Computed values

Au impurity in the Σ17 (410)/[001] symmetrical tilt grain boundary of fcc Cu (substituting on the most compressed Cu site, one solute atom per 0.79 nm²) was studied in r²SCAN (remark: this method missed its lab check), where its segregation energy relative to a substitutional site in bulk Cu (negative = favorable segregation) equals 0.26 eV.